Task: estimate the DFT (r2SCAN) result for the C-vacancy pair (C<sub>P</sub>–Va<sub>P</sub>) in indium phosphide (InP) (net charge +2 e).
Answer: Bader charge of In (one atom 1.7 Å from the defect's centre) 0.83 e, Bader charge of In (mean over 2 atoms 3.1 Å from the defect's centre) 0.91 e, Bader charge of P (mean over 2 atoms 3.5 Å from the defect's centre) -0.81 e, Bader charge of In (mean over 2 atoms 3.8 Å from the defect's centre) 0.76 e, Bader charge of In (one atom 4.2 Å from the defect's centre) 0.88 e and Bader charge of P (one atom 4.6 Å from the defect's centre) -0.82 e